DFT results

Compound; Space group; Case; expt.; Theory; Remark; Calculated band gap [eV]
Sn2SeTe; C2/m; (100) surface, 14.2 Å film; -; HSE06; doubtful: the gap is so narrow that the bands may be crossed or inverted; 0.0
cubic InP (110); #216; 16.6 Å thick; bulk InP (F-43m): band gap = 1.34 eV (298 K); HSE06@PBE; -; 1.7
Y2Sc3N5; Immm; (010) surface, 9.3 Å film; -; PBEsol; doubtful: the gap is so narrow that the bands may be crossed or inverted; 0.1
SnSi4C2Ge3; Cm; (010) surface, 3.6 Å film; -; PBE; -; 0.9